Task: estimate the PBE result for a (100) slab of tetragonal LaOCl (P4/nmm, No. 129) (t_film = 6.2 Å).
Answer: mean distance to the nearest neighbour 2.563 Å, distance between the film's outermost nuclei 4.195 Å and shortest distance between two atoms 2.285 Å

Task: estimate the PBEsol result for As substituting for Si (site 2 of 2) in NiSi3P4 (I-42m) (1 in 12).
Answer: substitution energy 1.54 eV

Q: What does r2SCAN+D3(BJ)-ATM give for a two-dimensional crystal of SnS2?
A: The electron affinity is 5.14 eV.

Task: estimate the optB88-vdW result for a substitutional germanium impurity at the aluminum site (site 1 of 2) in Ga2AlAs3 (P1, No. 1) (1 of 4 replaced) (remark: doubtful: it includes the strain energy of another functional's geometry).
Answer: substitution energy 1.75 eV

Q: What does LDA give for a neutral vacant copper site in θ-Al2Cu (24-site supercell)?
A: The density of states within about 0.4 eV of the Fermi level is 0.366 states/eV per atom.

Q: What does PBEsol give for a (100) slab of IrCoSi2 (P21, No. 4) (t_film = 13.7 Å)?
A: The work function is 4.86 eV.

Q: What does PBEsol give for a (010) slab of Ga2AlAsSb2 (Imm2, No. 44) (t_film = 6.4 Å)?
A: The mean distance to the nearest neighbour is 2.558 Å, the distance between the film's outermost nuclei is 4.852 Å and the shortest distance between two atoms is 2.466 Å.

Q: What does PBEsol give for a substitutional manganese impurity at the molybdenum site in WC-type MoC (1 of 18 replaced)?
A: The lattice constant a is 2.882 Å, the lattice constant c is 2.794 Å, the mean distance from the doped site to its 6 nearest neighbours is 2.127 Å and the change in volume per atom is -1.152 %.

Task: estimate the rev-vdW-DF2 result for Ge2SSe (P21/m).
Answer: hole mass (harmonic mean over directions) 0.476 m_e

Task: estimate the PBEsol result for rock-salt RbH (Fm-3m).
Answer: static permittivity 8.4

Task: estimate the PBE+D3(BJ) result for a (11-20) slab of NaSbSeTe (R3m, No. 160) (t_film = 10.6 Å) (remark: doubtful: it includes the strain energy of another functional's geometry).
Answer: surface energy 0.64 J/m2

Task: estimate the HSE06+D3(BJ)-ATM result for the (001) surface of baddeleyite-type TiO2 (P21/c) (10.0 Å film).
Answer: electron affinity 4.40 eV
In the lab, TiO2 (rutile, P42/mnm) shows an electron affinity of 4 eV.

Task: estimate the r²SCAN result for a (010) slab of GaAlAs2 (Cm, No. 8) (t_film = 10.0 Å).
Answer: mean distance to the nearest neighbour 2.431 Å, distance between the film's outermost nuclei 8.407 Å and shortest distance between two atoms 2.394 Å

Task: estimate the PBEsol result for a neutral vacant scandium site (site 1 of 2) in YSc2N3 (C2/m, No. 12) (24-site supercell) (remark: doubtful: the moment doesn't fit the electron count, so bands are partly filled on this k-mesh).
Answer: net spin moment of the cell 1.539 μB and largest spin moment on one atom 0.237 μB

Task: estimate the SevenNet-0 (machine-learned potential) result for Sr2Pd2In (C2/c).
Answer: energy of formation -0.67 eV/atom

Task: estimate the PBE+D4 result for a (0001) slab of gray antimony (Sb) (t_film = 7.4 Å).
Answer: work function 4.33 eV
As measured, Sb (R-3m) has a work function of 4.47 eV.

Task: estimate the PBE result for a substitutional phosphorus impurity at the sulfur site (site 3 of 3) in Hg6S3Se2Te (P3m1, No. 156) (P doping level: 8.33%).
Answer: lattice constant a 4.363 Å, lattice constant c 21.65 Å, mean distance from the doped site to its 4 nearest neighbours 2.491 Å and change in volume per atom -0.281 %

Task: estimate the MACE-MPA-0 (machine-learned potential) result for a (101) slab of Na2Zn (I4/mcm, No. 140) (t_film = 6.7 Å).
Answer: surface energy 0.25 J/m2

Task: estimate the PBE+D3 result for a neutral sodium self-interstitial in Na2Cd3S4 (P-43m, No. 215) (36-atom cell, chemical potentials of the pure elements) (remark: doubtful: it includes the strain energy of another functional's geometry).
Answer: defect formation energy -0.30 eV

Task: estimate the PBEsol result for the (100) surface of La2Bi (I4/mmm) (6.9 Å film).
Answer: density of states within about 0.2 eV of the Fermi level 1.590 states/eV per atom

Task: estimate the HSE06@PBE result for a (010) slab of GeSi2N4 (P21/m, No. 11) (t_film = 7.5 Å).
Answer: calculated smallest direct gap 2.108 eV

Task: estimate the r2SCAN+D3(BJ) result for the (10-10) surface of Li2SnF6 (P-31m) (8.7 Å film).
Answer: calculated band gap 6.54 eV

Q: What does LDA give for a (110) slab of CoCuAl2 (P4/mmm, No. 123) (t_film = 8.2 Å) (remark: doubtful)?
A: The work function is 4.76 eV.

Q: What does LDA give for a neutral interstitial lithium atom in wurtzite MgTe (P63mc, No. 186) (36-site supercell) (remark: doubtful)?
A: The net spin moment of the cell is 0.162 μB and the largest spin moment on one atom is 0.007 μB.

Q: What does PBEsol give for a neutral vacant nickel site (site 2 of 2) in D0a NbNi3 (32-site supercell)?
A: The density of states within about 0.4 eV of the Fermi level is 0.688 states/eV per atom.

Task: estimate the PBEsol result for a substitutional bismuth impurity at the lead site in PbCdSe2 (R-3m, No. 166) (1 of 7 replaced) (remark: doubtful).
Answer: substitution energy 0.74 eV

Q: What does LDA give for Cs2Sn4Cl5Br5 (Cm)?
A: The calculated band gap is 2.47 eV.

Task: estimate the PBE result for a (100) slab of Ru2GeSi (P21, No. 4) (t_film = 9.6 Å).
Answer: surface energy 1.76 J/m2

Task: estimate the PBE+D3(BJ) result for NbS2 (P63/mmc, No. 194).
Answer: lattice constant a 3.301 Å and lattice constant c 11.50 Å
In experiments on it, a = 3.31 Å (2H).

Q: What does SCAN give for Hf2TiWSi8 (C222, No. 21) (remark: doubtful: it includes the strain energy of another functional's geometry)?
A: The energy of formation is -0.38 eV/atom.

Q: What does PBE give for SnMoSe4 (P-6m2, No. 187)?
A: The density of states within about 0.4 eV of the Fermi level is 0.307 states/eV per atom.

Task: estimate the PBE result for Ge substituting for Sb in K3Au3Sb2 (R-3m) (1 in 8).
Answer: lattice constant a 6.396 Å, lattice constant c 21.63 Å, mean distance from the doped site to its 3 nearest neighbours 2.490 Å and change in volume per atom -0.266 %